Simulation summary

acidic Si–O hydrolysis (cluster: Si(CH3)(OH)2-OSiH3, model for: low-k SiCOH, etchant: aq. H3O⁺), no additional explicit waters, 1 M etchant, associative pathway; r²SCAN-D4/SMD//B3LYP-D4 (remark: this method missed its lab check; with so few waters the separated reactants lie too high, so the etchant seems too reactive); Gibbs energy of the reactant complex relative to the separated reactants (25 °C): -13.1 kJ/mol; Gibbs energy of the first transition state relative to the separated reactants (Si-O forms, 25 °C): 67.4 kJ/mol; Gibbs energy of the intermediate relative to the separated reactants (adduct, 25 °C): 54.9 kJ/mol; Gibbs energy of the second transition state relative to the separated reactants (Si-O breaks, 25 °C): 58.0 kJ/mol; Gibbs energy of the product complex relative to the separated reactants (25 °C): 18.9 kJ/mol
Si–O bond cleavage in Si(OH)2F-OSi(OH)3 (a cluster model of SiO2) by F⁻ in aqueous solution, 1 extra explicit H2O, etchant concentration 1 mol/L, stepwise via adduct; DLPNO-CCSD(T)/CBS//B3LYP-D4 plus ωB97M-V/SMD solvation (remark: this method missed its lab check; with so few waters the separated reactants lie too high, so the etchant seems too reactive); Gibbs energy of the reactant complex relative to the separated reactants (25 °C): -39.0 kJ/mol; Gibbs energy of the first transition state relative to the separated reactants (Si-F forms, 25 °C): -21.7 kJ/mol; Gibbs energy of the intermediate relative to the separated reactants (adduct, 25 °C): -48.1 kJ/mol; Gibbs energy of the second transition state relative to the separated reactants (Si-O breaks, 25 °C): 17.6 kJ/mol; Gibbs energy of the product complex relative to the separated reactants (25 °C): -43.0 kJ/mol
HF2⁻/NH4⁺ attack on the Si–O bond of Si(NH2)3–OSiH3 (SiON cluster model) in water, 3 extra explicit H2O, [preassociated etchant] = 1 M, associative mechanism; ωB97M-V/C-PCM//B3LYP-D4 (remark: this method missed its lab check); Gibbs energy of the reactant complex relative to the separated reactants (25 °C): 27.9 kJ/mol; Gibbs energy of the first transition state relative to the separated reactants (Si-F forms, 25 °C): 38.7 kJ/mol; Gibbs energy of the first intermediate relative to the separated reactants (adduct, 25 °C): -30.9 kJ/mol; Gibbs energy of the second transition state relative to the separated reactants (H transfer, 25 °C): -16.5 kJ/mol; Gibbs energy of the second intermediate relative to the separated reactants (adduct, 25 °C): -17.4 kJ/mol; Gibbs energy of the third transition state relative to the separated reactants (Si-O forms and H transfer, 25 °C): 17.8 kJ/mol
wet step in which water, helped by H3PO4, hydrolyses the Si-O bond of Si(C2H5)(CH3)2-OSiH3 (silylated oxide or low-k film cluster model) in aqueous solution, 3 more waters included explicitly, 1 mol dm⁻³ etchant, proceeds directly with no adduct; r²SCAN-D4/SMD//B3LYP-D4 (remark: this method missed its lab check); Gibbs energy of the reactant complex relative to the separated reactants (25 °C): 11.5 kJ/mol; Gibbs energy of the transition state relative to the separated reactants (Si-O forms, Si-O breaks and 2 H transfers, 25 °C): 101.7 kJ/mol; Gibbs energy of the product complex relative to the separated reactants (25 °C): 22.7 kJ/mol
Al–O bond cleavage in AlF2(H2O)-OAl(OH)2(H2O) (a cluster model of Al2O3) by F⁻ in aqueous solution, 3 additional explicit water molecules, 1 M etchant, pathway in which the metal first binds the incoming group; r²SCAN-D4/SMD//B3LYP-D4 (remark: this method missed its lab check; includes the metal's uptake of water; the metal may hold too few waters; forms with a further bridge, which can be much lower, were left out); Gibbs energy of the reactant complex relative to the separated reactants (25 °C): -35.8 kJ/mol; Gibbs energy of the product complex relative to the separated reactants (25 °C): -47.8 kJ/mol
aqueous oxidation of the Ge-Ge bond of GeH-Ge at a corner of a ten-atom cage cut from germanium and capped with H, as on a (111) face (a cluster model of germanium) by H2O2, oxidation by a one-step mechanism, 1 mol dm⁻³ etchant, 3 explicit water molecules added; PBE0-D3(BJ)/SMD//B3LYP-D4 (remark: this method missed its lab check); Gibbs energy of the reactant complex relative to the separated reactants (25 °C): 23.7 kJ/mol; Gibbs energy of the transition state relative to the separated reactants (2 Ge-O bonds form, Ge-Ge breaks, O-O breaks and 4 H transfers, 25 °C): 149.3 kJ/mol; Gibbs energy of the product complex relative to the separated reactants (25 °C): -301.2 kJ/mol
the aqueous cleavage of the Si-O bond of Si(OH)2-O in the ring Si(OH)2O(SiH2O)2 (a cluster model of strained SiO2) by HF2⁻ with NH4⁺, 3 further explicit waters, etchant at 1 mol/L, its parts already together, associative path; r²SCAN-D4/SMD//B3LYP-D4 (remark: this method missed its lab check); Gibbs energy of the reactant complex relative to the separated reactants (25 °C): 2.7 kJ/mol; Gibbs energy of the first transition state relative to the separated reactants (Si-F forms and H transfer, 25 °C): 31.6 kJ/mol; Gibbs energy of the intermediate relative to the separated reactants (adduct, 25 °C): 18.7 kJ/mol; Gibbs energy of the second transition state relative to the separated reactants (Si-O breaks and 2 H transfers, 25 °C): 41.2 kJ/mol; Gibbs energy of the product complex relative to the separated reactants (25 °C): -11.1 kJ/mol
reaction of the SiGe oxide model cluster Si(OH)3-OGe(OH)3 with H3PO4 and H3O⁺ in water that breaks the Si–O bond, 3 extra explicit H2O, [preassociated etchant] = 1 M, associative mechanism; PBE0-D3(BJ)/SMD//B3LYP-D4 (remark: this method missed its lab check); Gibbs energy of the reactant complex relative to the separated reactants (25 °C): 11.4 kJ/mol; Gibbs energy of the first intermediate relative to the separated reactants (adduct, 25 °C): 45.1 kJ/mol; Gibbs energy of the second transition state relative to the separated reactants (H transfer, 25 °C): 54.8 kJ/mol; Gibbs energy of the second intermediate relative to the separated reactants (adduct, 25 °C): 55.9 kJ/mol; Gibbs energy of the product complex relative to the separated reactants (25 °C): 15.2 kJ/mol
aqueous-phase scission of the silicon–oxygen bond in Si(OSiH3)F2-OSiH3 (a molecular model for SiO2) by the HF2⁻ ion, 2 additional explicit H₂O, etchant at 1 mol L⁻¹, associative reaction path; ωB97M-V/C-PCM//B3LYP-D4 (remark: this method missed its lab check); Gibbs energy of the reactant complex relative to the separated reactants (25 °C): 23.6 kJ/mol; Gibbs energy of the first transition state relative to the separated reactants (Si-F forms, 25 °C): 25.2 kJ/mol; Gibbs energy of the first intermediate relative to the separated reactants (adduct, 25 °C): 0.1 kJ/mol; Gibbs energy of the second transition state relative to the separated reactants (Si-F forms and H transfer, 25 °C): 33.7 kJ/mol; Gibbs energy of the second intermediate relative to the separated reactants (adduct, 25 °C): 26.6 kJ/mol; Gibbs energy of the third intermediate relative to the separated reactants (adduct, 25 °C): -2.9 kJ/mol
oxidation of the Si-Si bond of cluster-model silicon, SiH3-SiH3, by H2O2 in water, multistep oxidation in 1 M etchant with 4 extra explicit solvent waters; ωB97M-V/SMD//B3LYP-D4 (remark: this method missed its lab check); Gibbs energy of the reactant complex relative to the separated reactants (25 °C): 28.4 kJ/mol; Gibbs energy of the intermediate relative to the separated reactants (with the bond whole, 25 °C): 98.0 kJ/mol; Gibbs energy of the second transition state relative to the separated reactants (Si-O forms, Si-Si breaks, O-O breaks and H transfer, 25 °C): 126.9 kJ/mol; Gibbs energy of the product complex relative to the separated reactants (25 °C): -478.8 kJ/mol
scission of the Si-N bond of Si(OH)3-NH2 (a Si3N4 model cluster) by HF2⁻ in aqueous solution, 4 additional explicit H₂O, etchant at 1 mol L⁻¹, associative reaction path; ωB97M-V/C-PCM//B3LYP-D4 (remark: this method missed its lab check); Gibbs energy of the reactant complex relative to the separated reactants (25 °C): 4.4 kJ/mol; Gibbs energy of the first transition state relative to the separated reactants (Si-F forms, 25 °C): 28.8 kJ/mol; Gibbs energy of the intermediate relative to the separated reactants (adduct, 25 °C): -29.9 kJ/mol; Gibbs energy of the second transition state relative to the separated reactants (Si-N breaks, 25 °C): -15.9 kJ/mol; Gibbs energy of the product complex relative to the separated reactants (25 °C): -33.3 kJ/mol
splitting of the silicon model compound Si(SiH3)(OH)2-SiH3 at the Si-Si bond by the HF2⁻ anion in water, 1 extra explicit H2O, etchant concentration 1 mol/L, stepwise via adduct; r²SCAN-D4/SMD//B3LYP-D4 (remark: this method missed its lab check; with so few waters the separated reactants lie too high, so the etchant seems too reactive); Gibbs energy of the reactant complex relative to the separated reactants (25 °C): -1.7 kJ/mol; Gibbs energy of the first intermediate relative to the separated reactants (adduct, 25 °C): 19.8 kJ/mol; Gibbs energy of the second transition state relative to the separated reactants (Si-Si breaks, 25 °C): 53.1 kJ/mol; Gibbs energy of the second intermediate relative to the separated reactants (with the bond broken and a new group on the center, 25 °C): 22.4 kJ/mol; Gibbs energy of the third transition state relative to the separated reactants (2 H transfers, 25 °C): 21.7 kJ/mol; Gibbs energy of the product complex relative to the separated reactants (25 °C): -105.7 kJ/mol
acid hydrolysis of the Zn–Se bond in the ZnSe cluster model Zn(OH)(H2O)2-SeH by aqueous H3O⁺, explicit solvation by 3 extra waters, 1 molar etchant, hydrolytic mechanism; LC-ωPBE-D3(BJ)/SMD//B3LYP-D4 (remark: this method missed its lab check; includes the metal's uptake of water; the metal may hold too few waters); Gibbs energy of the reactant complex relative to the separated reactants (25 °C): -37.7 kJ/mol; Gibbs energy of the transition state relative to the separated reactants (Zn-Se breaks, 25 °C): 13.6 kJ/mol; Gibbs energy of the product complex relative to the separated reactants (25 °C): -5.5 kJ/mol
Si–Si bond breaking in SiH3–SiH3 by the F⁻ ion in aqueous medium, a molecular cluster model of silicon, 2 additional explicit H₂O, etchant at 1 mol L⁻¹, associative reaction path; ωB97M-V/SMD//B3LYP-D4 (remark: this method missed its lab check); Gibbs energy of the reactant complex relative to the separated reactants (25 °C): 28.2 kJ/mol; Gibbs energy of the first transition state relative to the separated reactants (Si-F forms, 25 °C): 42.2 kJ/mol; Gibbs energy of the first intermediate relative to the separated reactants (adduct, 25 °C): 37.4 kJ/mol; Gibbs energy of the second intermediate relative to the separated reactants (with the bond broken and a new group on the center, 25 °C): 70.9 kJ/mol; Gibbs energy of the third intermediate relative to the separated reactants (with the bond broken and a new group on the center, 25 °C): 64.5 kJ/mol; Gibbs energy of the fourth transition state relative to the separated reactants (H transfer, 25 °C): 64.5 kJ/mol
Si-N cleavage reaction in the SiN_x wet etch by aqueous HF (model cluster Si(OH)3-NH2), 4 additional explicit H₂O, etchant at 1 mol L⁻¹, associative reaction path; PBE0-D3(BJ)/SMD//B3LYP-D4 (remark: this method missed its lab check); Gibbs energy of the reactant complex relative to the separated reactants (25 °C): -5.8 kJ/mol; Gibbs energy of the first transition state relative to the separated reactants (Si-F forms, 25 °C): 13.1 kJ/mol; Gibbs energy of the intermediate relative to the separated reactants (adduct, 25 °C): -38.5 kJ/mol; Gibbs energy of the second transition state relative to the separated reactants (Si-N breaks, 25 °C): -18.9 kJ/mol; Gibbs energy of the product complex relative to the separated reactants (25 °C): -46.9 kJ/mol
Si–O bond cleavage in SiF3-OSi(OH)3 (a cluster model of SiO2) by F⁻ in aqueous solution, 4 additional explicit H₂O, etchant at 1 mol L⁻¹, associative reaction path; PBE0-D3(BJ)/SMD//B3LYP-D4 (remark: this method missed its lab check); Gibbs energy of the reactant complex relative to the separated reactants (25 °C): -0.6 kJ/mol; Gibbs energy of the first transition state relative to the separated reactants (Si-F forms, 25 °C): 5.2 kJ/mol; Gibbs energy of the first intermediate relative to the separated reactants (adduct, 25 °C): -41.4 kJ/mol; Gibbs energy of the second transition state relative to the separated reactants (Si-O forms, 25 °C): -20.1 kJ/mol; Gibbs energy of the second intermediate relative to the separated reactants (adduct, 25 °C): -31.0 kJ/mol; Gibbs energy of the third intermediate relative to the separated reactants (adduct, 25 °C): 2.9 kJ/mol
aqueous cleavage of the Si-N bond of SiCl(OH)2-NHSiH3 (a cluster model of nitride with leftover Cl) by HF2⁻, 3 additional explicit H₂O, etchant at 1 mol L⁻¹, associative reaction path; DLPNO-CCSD(T)/CBS//B3LYP-D4 plus ωB97M-V/SMD solvation (remark: this method missed its lab check); Gibbs energy of the reactant complex relative to the separated reactants (25 °C): 8.0 kJ/mol; Gibbs energy of the intermediate relative to the separated reactants (adduct, 25 °C): -5.7 kJ/mol; Gibbs energy of the second transition state relative to the separated reactants (Si-N breaks, 25 °C): 0.0 kJ/mol; Gibbs energy of the product complex relative to the separated reactants (25 °C): -57.3 kJ/mol
aqueous oxidation of the Si-Si bond of Si(OH)3-SiH2PH2 (a cluster model of phosphorus-doped silicon) by H2O2, multistep oxidation in 1 M etchant with 3 extra explicit solvent waters; r²SCAN-D4/SMD//B3LYP-D4 (remark: this method missed its lab check); Gibbs energy of the reactant complex relative to the separated reactants (25 °C): 16.4 kJ/mol; Gibbs energy of the first transition state relative to the separated reactants (Si-O forms and H transfer, 25 °C): 62.2 kJ/mol; Gibbs energy of the first intermediate relative to the separated reactants (adduct, 25 °C): 53.3 kJ/mol; Gibbs energy of the second intermediate relative to the separated reactants (adduct, 25 °C): 50.9 kJ/mol; Gibbs energy of the third transition state relative to the separated reactants (Si-O forms, Si-Si breaks, O-O breaks and 2 H transfers, 25 °C): 55.9 kJ/mol; Gibbs energy of the product complex relative to the separated reactants (25 °C): -528.5 kJ/mol
SiH(CH3)2-OSiH3 (cluster model of a silylated oxide or low-k film) undergoing Si-O bond cleavage in water by HF with H3O⁺, with 3 extra waters treated explicitly, 1 mol L⁻¹ preassembled etchant, direct pathway involving no adduct; ωB97M-V/C-PCM//B3LYP-D4 (remark: this method missed its lab check); Gibbs energy of the reactant complex relative to the separated reactants (25 °C): 34.9 kJ/mol; Gibbs energy of the transition state relative to the separated reactants (Si-F forms, Si-O breaks and 2 H transfers, 25 °C): 90.8 kJ/mol; Gibbs energy of the product complex relative to the separated reactants (25 °C): 13.8 kJ/mol
wet-etch step in which HF in water breaks the Al-P bond of the AlP cluster model AlCl2(H2O)-PH2, 3 additional explicit water molecules, 1 M etchant, pathway in which the metal first binds the incoming group; DLPNO-CCSD(T)/CBS//B3LYP-D4 plus ωB97M-V/SMD solvation (remark: this method missed its lab check; includes the metal's uptake of water; the metal may hold too few waters); Gibbs energy of the reactant complex relative to the separated reactants (25 °C): 6.9 kJ/mol; Gibbs energy of the first transition state relative to the separated reactants (3 H transfers, 25 °C): 18.0 kJ/mol; Gibbs energy of the first intermediate relative to the separated reactants (with the bond whole and no new group other than water on the metal, 25 °C): -63.1 kJ/mol; Gibbs energy of the second transition state relative to the separated reactants (Al-F forms and H transfer, 25 °C): -6.5 kJ/mol; Gibbs energy of the second intermediate relative to the separated reactants (with the bond whole and a new group other than water on the metal, 25 °C): -95.2 kJ/mol; Gibbs energy of the product complex relative to the separated reactants (25 °C): -120.8 kJ/mol
aq. H2O2 oxidation of Ge(SiH3)(OH)2-SiH3 (Ge-Si bond, SiGe cluster model), 1 M etchant solution, multistep oxidation mechanism, no additional H₂O modeled explicitly; DLPNO-CCSD(T)/CBS//B3LYP-D4 plus ωB97M-V/SMD solvation (remark: this method missed its lab check); Gibbs energy of the reactant complex relative to the separated reactants (25 °C): 21.1 kJ/mol; Gibbs energy of the first transition state relative to the separated reactants (Ge-O forms and H transfer, 25 °C): 121.4 kJ/mol; Gibbs energy of the first intermediate relative to the separated reactants (adduct, 25 °C): 100.1 kJ/mol; Gibbs energy of the second transition state relative to the separated reactants (Si-O forms and Ge-O breaks, 25 °C): 118.8 kJ/mol; Gibbs energy of the second intermediate relative to the separated reactants (with the bond whole, 25 °C): 100.9 kJ/mol; Gibbs energy of the third transition state relative to the separated reactants (Ge-Si breaks, 25 °C): 107.0 kJ/mol
Hf–O bond cleavage of the Hf(OH)3–OY(OH)2(H2O) cluster (a doped/mixed HfO2 model) by HF2⁻ in water, 3 additional explicit water molecules, 1 M etchant, pathway in which the metal first binds the incoming group; PBE0-D3(BJ)/SMD//B3LYP-D4 (remark: this method missed its lab check; includes the metal's uptake of water; the metal may hold too few waters; forms with a further bridge, which can be much lower, were left out); Gibbs energy of the reactant complex relative to the separated reactants (25 °C): -91.1 kJ/mol; Gibbs energy of the second transition state relative to the separated reactants (Hf-F forms, 25 °C): -74.5 kJ/mol; Gibbs energy of the second intermediate relative to the separated reactants (with the bond whole and a new group other than water on the metal, 25 °C): -150.6 kJ/mol
the aqueous cleavage of the Ge-H bond of Ge(GeH3)(SiH3)2-H (a cluster model of SiGe) by HF2⁻, 3 further explicit waters, etchant at 1 mol/L, direct path with no adduct; r²SCAN-D4/SMD//B3LYP-D4 (remark: this method missed its lab check); Gibbs energy of the reactant complex relative to the separated reactants (25 °C): 29.9 kJ/mol; Gibbs energy of the transition state relative to the separated reactants (Ge-F forms, Ge-H breaks and H transfer, 25 °C): 125.1 kJ/mol; Gibbs energy of the product complex relative to the separated reactants (25 °C): 29.4 kJ/mol
acid hydrolysis of the Ga–O bond in the Ga2O3 cluster model GaCl2(H2O)-OGa(OH)2(H2O) by aqueous H3O⁺, explicit solvation by 3 extra waters, 1 molar etchant, hydrolytic mechanism; ωB97M-V/C-PCM//B3LYP-D4 (remark: this method missed its lab check; includes the metal's uptake of water; the metal may hold too few waters; forms with a further bridge, which can be much lower, were left out); Gibbs energy of the reactant complex relative to the separated reactants (25 °C): -24.5 kJ/mol; Gibbs energy of the transition state relative to the separated reactants (Ga-O breaks, 25 °C): -3.6 kJ/mol; Gibbs energy of the product complex relative to the separated reactants (25 °C): -4.8 kJ/mol
the aqueous cleavage of the Sn-O bond of Sn(OH)3-OSn(OH)2CH3 (a cluster model of a tin-oxo resist) by H2O2 (keeping its O-O bond), 3 further explicit waters, etchant at 1 mol/L, a path on which the metal first binds the new group; ωB97M-V/C-PCM//B3LYP-D4 (remark: this method missed its lab check; includes the metal's uptake of water; the metal may hold too few waters; forms with a further bridge, which can be much lower, were left out); Gibbs energy of the reactant complex relative to the separated reactants (25 °C): -56.7 kJ/mol; Gibbs energy of the first transition state relative to the separated reactants (Sn-O forms, 25 °C): -33.3 kJ/mol; Gibbs energy of the first intermediate relative to the separated reactants (with the bond whole and a new group other than water on the metal, 25 °C): -57.1 kJ/mol; Gibbs energy of the second intermediate relative to the separated reactants (with the bond whole and a new group other than water on the metal, 25 °C): -47.9 kJ/mol; Gibbs energy of the third transition state relative to the separated reactants (Sn-O breaks, 25 °C): -12.8 kJ/mol; Gibbs energy of the product complex relative to the separated reactants (25 °C): -30.2 kJ/mol
the aqueous cleavage of the Si-Si bond of SiH(SiH3)2-SiH3 (a cluster model of silicon) by OH⁻, 4 further explicit waters, etchant at 1 mol/L, associative path; DLPNO-CCSD(T)/CBS//B3LYP-D4 plus ωB97M-V/SMD solvation (remark: this method missed its lab check); Gibbs energy of the reactant complex relative to the separated reactants (25 °C): 31.9 kJ/mol; Gibbs energy of the first transition state relative to the separated reactants (Si-O forms, 25 °C): 55.3 kJ/mol; Gibbs energy of the first intermediate relative to the separated reactants (adduct, 25 °C): 46.2 kJ/mol; Gibbs energy of the second transition state relative to the separated reactants (Si-Si breaks, 25 °C): 66.2 kJ/mol; Gibbs energy of the second intermediate relative to the separated reactants (with the bond broken and a new group on the center, 25 °C): 54.7 kJ/mol; Gibbs energy of the third transition state relative to the separated reactants (H transfer, 25 °C): 54.9 kJ/mol
wet-etch step in which HF in water breaks the In-P bond of the InP cluster model In(OH)2(H2O)-PH2, 1 explicit waters added, 1 mol/L etchant, incoming group attaches to the metal first; PBE0-D3(BJ)/SMD//B3LYP-D4 (remark: this method missed its lab check; includes the metal's uptake of water; the metal may hold too few waters); Gibbs energy of the reactant complex relative to the separated reactants (25 °C): -13.1 kJ/mol; Gibbs energy of the first transition state relative to the separated reactants (H transfer, 25 °C): 60.6 kJ/mol; Gibbs energy of the first intermediate relative to the separated reactants (with the bond whole and no new group other than water on the metal, 25 °C): 32.2 kJ/mol; Gibbs energy of the second transition state relative to the separated reactants (In-F forms, 25 °C): 60.2 kJ/mol; Gibbs energy of the second intermediate relative to the separated reactants (with the bond whole and a new group other than water on the metal, 25 °C): 22.2 kJ/mol; Gibbs energy of the third transition state relative to the separated reactants (In-P breaks, 25 °C): 27.3 kJ/mol
HF2⁻ attack on cluster-modeled low-k organosilicate (Si(CH3)(OH)2-OSiH3) in water with Si-O bond rupture, 1 extra explicit H2O, etchant concentration 1 mol/L, stepwise via adduct; PBE0-D3(BJ)/SMD//B3LYP-D4 (remark: this method missed its lab check; with so few waters the separated reactants lie too high, so the etchant seems too reactive); Gibbs energy of the reactant complex relative to the separated reactants (25 °C): 5.2 kJ/mol; Gibbs energy of the first transition state relative to the separated reactants (Si-F forms, 25 °C): 58.8 kJ/mol; Gibbs energy of the intermediate relative to the separated reactants (adduct, 25 °C): 48.9 kJ/mol; Gibbs energy of the second transition state relative to the separated reactants (Si-O breaks and H transfer, 25 °C): 59.2 kJ/mol; Gibbs energy of the product complex relative to the separated reactants (25 °C): 5.9 kJ/mol
aqueous oxidation of the Si-B bond of SiH2(OH)-BH3⁻ (a cluster model of boron-doped silicon) by ClO⁻, oxidation by a one-step mechanism, 1 mol dm⁻³ etchant, 3 explicit water molecules added; DLPNO-CCSD(T)/CBS//B3LYP-D4 plus ωB97M-V/SMD solvation (remark: this method missed its lab check; continuum solvation is poor at so high a charge); Gibbs energy of the reactant complex relative to the separated reactants (25 °C): 32.4 kJ/mol; Gibbs energy of the transition state relative to the separated reactants (Si-O forms, B-O forms, Si-B breaks and O-Cl breaks, 25 °C): 80.9 kJ/mol; Gibbs energy of the product complex relative to the separated reactants (25 °C): -446.6 kJ/mol
aqueous-phase scission of the titanium–oxygen bond in Ti(OH)3-OTi(OH)3 (a molecular model for TiO2) by the HF2⁻ ion, 1 M etchant, no further explicit water, pathway beginning with the metal binding the incoming group; ωB97M-V/SMD//B3LYP-D4 (remark: this method missed its lab check; includes the metal's uptake of water; the metal may hold too few waters; with so few waters the separated reactants lie too high, so the etchant seems too reactive; forms with a further bridge, which can be much lower, were left out); Gibbs energy of the reactant complex relative to the separated reactants (25 °C): -13.2 kJ/mol; Gibbs energy of the first transition state relative to the separated reactants (Ti-F forms and H transfer, 25 °C): -2.9 kJ/mol; Gibbs energy of the first intermediate relative to the separated reactants (with the bond whole and a new group other than water on the metal, 25 °C): -38.5 kJ/mol; Gibbs energy of the second transition state relative to the separated reactants (Ti-F forms, 25 °C): -17.5 kJ/mol; Gibbs energy of the second intermediate relative to the separated reactants (with the bond whole and a new group other than water on the metal, 25 °C): -66.9 kJ/mol; Gibbs energy of the third transition state relative to the separated reactants (Ti-O breaks, 25 °C): -22.5 kJ/mol
the aqueous cleavage of the Ti-N bond of TiF3-NH2 (a cluster model of the oxidised surface of a nitride of Ti) by HCl, 3 further explicit waters, etchant at 1 mol/L, its parts already together, a path on which the metal first binds the new group; DLPNO-CCSD(T)/CBS//B3LYP-D4 plus ωB97M-V/SMD solvation (remark: this method missed its lab check; includes the metal's uptake of water; the metal may hold too few waters); Gibbs energy of the reactant complex relative to the separated reactants (25 °C): -114.2 kJ/mol; Gibbs energy of the first transition state relative to the separated reactants (Ti-Cl forms and H transfer, 25 °C): -61.1 kJ/mol; Gibbs energy of the intermediate relative to the separated reactants (with the bond whole and a new group other than water on the metal, 25 °C): -123.0 kJ/mol; Gibbs energy of the second transition state relative to the separated reactants (Ti-N breaks, 25 °C): -56.6 kJ/mol; Gibbs energy of the product complex relative to the separated reactants (25 °C): -141.4 kJ/mol
Si–Si scission by aqueous N(CH3)4⁺/OH⁻ in SiH(SiH3)F-SiH3 (Si cluster model), 3 extra explicit H2O, [preassociated etchant] = 1 M, associative mechanism; r²SCAN-D4/SMD//B3LYP-D4 (remark: this method missed its lab check); Gibbs energy of the reactant complex relative to the separated reactants (25 °C): 30.4 kJ/mol; Gibbs energy of the intermediate relative to the separated reactants (adduct, 25 °C): -20.1 kJ/mol; Gibbs energy of the second transition state relative to the separated reactants (Si-Si breaks and H transfer, 25 °C): 13.0 kJ/mol; Gibbs energy of the product complex relative to the separated reactants (25 °C): -110.2 kJ/mol